optB88-vdW//rev-vdW-DF2 run on reaction Al(C2H5)(EtCp)* → Al(EtCp)* + C2H5* on Al-terminated NiAl(100) (remark: the same calculation in rev-vdW-DF2 missed its lab check; an adsorbate's ring lies on the surface, and has nearly left its metal; the saddle is mainly another motion than the bond's breaking) finished: E_TS − E_IS, with the adsorbed reactant as initial state = 0.67 eV
RPBE//rev-vdW-DF2 run on the reaction H2* → 2 H* on Rh(211) precovered with 5.6 Cl per nm², 1.07 nm² cell finished: E_TS − E_IS, with the adsorbed reactant as initial state = 0.04 eV, E_TS − E(separately adsorbed products) = 0.48 eV, saddle-point energy with respect to the gaseous reactant = 0.03 eV, transition-state energy relative to that on the clean surface, both referenced to the gas phase = 0.38 eV
rev-vdW-DF2 run on reaction [CH3][N]1[SiH]2[N]([CH3])[C]12[CH3]* → cyclo[C(CH3)N(CH3)SiHN(CH3)]* on Ni/Si-terminated NiSi(010) (axes b < a < c) (remark: this method missed its lab check; a pose with a barely broken bond is lower; it probably has a faster way to split; an earlier saddle may be higher; further bonds break past the saddle; the top lies below the separated reactants or products) finished: E_TS − E_IS, with the adsorbed reactant as initial state = -0.02 eV
RPBE//rev-vdW-DF2 run on the reaction SiH3N(CH3)2* → SiH2N(CH3)2* + H* on Mo/Si-terminated tetragonal MoSi2(110) finished: E_TS − E_IS, with the adsorbed reactant as initial state = 0.26 eV, saddle-point energy with respect to the gaseous reactant = -0.28 eV
r2SCAN+rVV10//rev-vdW-DF2 run on BH3(ads) → BH2(ads) + H(ads) on Ir(211) at a F precoverage of 14.6 nm⁻², 1.09 nm² of surface per periodic cell (remark: the same calculation in rev-vdW-DF2 missed its lab check on clean surfaces' barriers; the layer rearranges into a higher form than its reference, and a lower one may exist; the layer has a lower arrangement that the search missed; the barrier may be far too high, as the path may not begin at the reactant's lowest pose; the saddle has no imaginary mode on a rigid slab; the saddle is mainly another motion than the bond's breaking) finished: E_TS − E_IS, with the adsorbed reactant as initial state = 0.34 eV
RPBE//rev-vdW-DF2 run on reaction Ru(CH2CHCHCH2)(PhEt)* → Ru(CH2CHCHCH)(PhEt)* + H* on Ru(0001) precovered with 0.6 PhEt per nm², 1.59 nm² cell, PhEt: ethylbenzene (remark: a bond is so stretched that an adsorbate may be little more than its pieces) finished: E_TS − E_IS, with the adsorbed reactant as initial state = 0.53 eV
rev-vdW-DF2 run on Al(CH3)Cl2* dissociating to AlCl2* + CH3* on Al/Cu-terminated θ-CuAl2 (101) (remark: this method missed its lab check) finished: E_TS − E_IS, with the adsorbed reactant as initial state = 0.55 eV, saddle-point energy with respect to the gaseous reactant = -0.86 eV
rev-vdW-DF2 run on reaction Si2Cl6* → SiCl2SiCl3* + Cl* on Si-terminated Mo3Si(110) precovered with 3.0 CO per nm², 1.35 nm² of surface per periodic cell (remark: this method missed its lab check on clean surfaces' barriers; DFT didn't follow the whole path) finished: E_TS − E_IS, with the adsorbed reactant as initial state = 0.06 eV
r2SCAN+rVV10//rev-vdW-DF2 run on decomposition of chemisorbed or physisorbed CH3NH to surface-bound CH2NH and H on Al/Ru-terminated RuAl(110) (remark: the same calculation in rev-vdW-DF2 missed its lab check; the slab's lower magnetic state isn't used) finished: E_TS − E_IS, with the adsorbed reactant as initial state = 0.47 eV
RPBE//rev-vdW-DF2 run on reaction SiHCl3* → SiHCl2* + Cl* on Si-terminated PtSi(011) (axes b < a < c) precovered with 6.3 Cl per nm², 1.58 nm² of surface per periodic cell (remark: the barrier may be too high, as the path starts above the reactants' lowest state; the surface itself rearranges; the reactant is unbound in this method, so this means little) finished: E_TS − E_IS, with the adsorbed reactant as initial state = 3.36 eV
r2SCAN+rVV10//rev-vdW-DF2 run on Si3H8* → SiH3SiHSiH3* + H* on the Ni-terminated (100) surface of δ-Ni2Si (b < a < c setting) with 2.9 CH2CHCH2/nm² preadsorbed, 1.05 nm² of surface per periodic cell (remark: the same calculation in rev-vdW-DF2 missed its lab check on clean surfaces' barriers; the layer rearranges into a higher form than its reference, and a lower one may exist; an adsorbate has partly split; it may split as it lands) finished: E_TS − E_IS, with the adsorbed reactant as initial state = 0.19 eV
r2SCAN+rVV10//rev-vdW-DF2 run on cyclo[CCHCHCHCH]* → cyclo[CCCHCHCH]* + H* on the Sc/Si-terminated ScSi(010) surface (axes c < a < b) (remark: the same calculation in rev-vdW-DF2 missed its lab check) finished: E_TS − E_IS, with the adsorbed reactant as initial state = 1.25 eV
optB88-vdW//rev-vdW-DF2 run on Co(CO)2(NO)* dissociation into Co(CO)2* and NO* on the Co/Si-terminated CoSi2(110) surface (remark: the same calculation in rev-vdW-DF2 missed its lab check) finished: E_TS − E_IS, with the adsorbed reactant as initial state = 0.63 eV
r2SCAN+rVV10//rev-vdW-DF2 run on reaction AlH(CH3)2* → AlH(CH3)* + CH3* on Al-terminated γ-TiAl(110) precovered with 10.2 CH3 per nm², 1.37 nm² of surface per periodic cell (remark: the same calculation in rev-vdW-DF2 missed its lab check on clean surfaces' barriers; the surface itself rearranges; an adsorbed state may be short-lived; it may split as it lands; the layer has a lower arrangement that the search missed; the energy of spin polarization is rev-vdW-DF2's; the layer rearranges into a higher form than its reference, and a lower one may exist; may include a further rebuilding of the surface; the slab's lower magnetic state isn't used) finished: E_TS − E_IS, with the adsorbed reactant as initial state = 3.08 eV
rev-vdW-DF2 run on reaction CH2CH* → CH2* + CH* on Al-terminated D0₂₃-ZrAl3(110) (remark: this method missed its lab check) finished: E_TS − E_IS, with the adsorbed reactant as initial state = 1.17 eV
optB88-vdW//rev-vdW-DF2 run on dissociation of adsorbed HCOOH into adsorbed CHOH and O on PF3-precovered Mo(110) (3.6 PF3 per nm²), 1.12 nm² of surface per periodic cell (remark: the same calculation in rev-vdW-DF2 missed its lab check on clean surfaces' barriers) finished: E_TS − E_IS, with the adsorbed reactant as initial state = 0.34 eV, E_TS − E(separately adsorbed products) = 1.53 eV, transition-state energy relative to that on the clean surface, both referenced to the gas phase = -0.19 eV
r2SCAN+rVV10//rev-vdW-DF2 run on reaction Co(iPr-dad)2* → Co(iPr-dad)* + iPr-dad* on Co/Si-terminated CoSi(100) precovered with 3.8 I per nm², 1.56 nm² cell, iPr-dad: 1,4-diisopropyl-1,4-diazabutadiene (remark: the same calculation in rev-vdW-DF2 missed its lab check on clean surfaces' barriers; the energy of spin polarization is rev-vdW-DF2's; the barrier may be too high, as the path starts above the reactants' lowest state; the search may have missed a lower arrangement of the layer; a lower path may have been missed; DFT didn't follow the whole path; the slab's lower magnetic state isn't used) finished: E_TS − E_IS, with the adsorbed reactant as initial state = 1.44 eV
rev-vdW-DF2 run on the reaction Si2H6* → 2 SiH3* on Si-terminated NiSi2(111) precovered with 15.6 Si per nm², 1.15 nm² cell (remark: this method missed its lab check on clean surfaces' barriers) finished: E_TS − E_IS, with the adsorbed reactant as initial state = 1.11 eV, saddle-point energy with respect to the gaseous reactant = 0.79 eV, transition-state energy relative to that on the clean surface, both referenced to the gas phase = 0.33 eV
rev-vdW-DF2 run on Si2H6* → 2 SiH3* step on the Si-terminated NbSi2(10-12) surface at a precoverage of 7.8 CH3O per nm², 1.53 nm² of surface per periodic cell (remark: this method missed its lab check on clean surfaces' barriers; the surface itself rearranges; an adsorbed state may be short-lived; it may split as it lands; the barrier may be too low, as DFT didn't follow the whole path) finished: E_TS − E_IS, with the adsorbed reactant as initial state = 2.95 eV
rev-vdW-DF2 run on cleavage of adsorbed SiH3Cl to adsorbed SiH3 plus adsorbed Cl on Ru/Si-terminated CsCl-type RuSi(110) precovered to 3.1 PF3 per nm², 0.97 nm² of surface per periodic cell (remark: this method missed its lab check on clean surfaces' barriers; it may split as it lands; the barrier may be too high, as the path starts above the reactants' lowest state) finished: E_TS − E_IS, with the adsorbed reactant as initial state = 0.70 eV
r2SCAN+rVV10//rev-vdW-DF2 run on decomposition of chemisorbed or physisorbed SiF2CH3 to surface-bound SiFCH3 and F on Si/Ti-terminated Ti5Si3(0001) (remark: the same calculation in rev-vdW-DF2 missed its lab check; run without spin, with rev-vdW-DF2's change with spin added; the program warned about an electronic state) finished: E_TS − E_IS, with the adsorbed reactant as initial state = 1.22 eV
RPBE//rev-vdW-DF2 run on H loss from Si2H6* to give SiH3SiH2* and H* on the Si-terminated (112) facet of tetragonal-phase WSi2 already carrying 8.0 Cl adatoms per nm², 1.24 nm² of surface per periodic cell (remark: the surface itself rearranges; the layer has a lower arrangement that the search missed; the saddle has no imaginary mode on a rigid slab; may include a further rebuilding of the surface; the reactant is unbound in this method, so this means little) finished: E_TS − E_IS, with the adsorbed reactant as initial state = 1.50 eV
r2SCAN+rVV10//rev-vdW-DF2 run on reaction RhCl(CO)2* → Rh(CO)2* + Cl* on Si-terminated MnP-type RhSi(011) (axes b < a < c) precovered with 7.6 Cl per nm², 1.58 nm² of surface per periodic cell (remark: the same calculation in rev-vdW-DF2 missed its lab check on clean surfaces' barriers; the layer rearranges into a higher form than its reference, and a lower one may exist; an adsorbed state may be short-lived) finished: E_TS − E_IS, with the adsorbed reactant as initial state = 0.16 eV
optB88-vdW//rev-vdW-DF2 run on surface reaction CH2C(CH2)N* → CH2C(CH)N* + H* over η2-CuAl(001) (Al/Cu termination, b < c < a setting) (remark: the same calculation in rev-vdW-DF2 missed its lab check) finished: E_TS − E_IS, with the adsorbed reactant as initial state = 2.04 eV